Computed values

DFT (PBEsol) gives N diffusion along the coincidence interface of Rh(111) with β-Si3N4(0001) (matched at 25:3 surface cells, rotated by 30°, Si3N4 strained by 2% and 2%) (remark: the same calculation in r2SCAN missed its lab check; an idealized interface) a segregation energy from the energetically most favorable site in bulk rhodium (negative if exothermic) of -1.05 eV.
r2SCAN meta-GGA predicts that Zr migration along the Σ5 (210)[001] symmetric tilt grain boundary in fcc Rh (remark: this method missed its lab check) has a segregation energy from the energetically most favorable site in bulk rhodium (negative if exothermic) of -0.61 eV.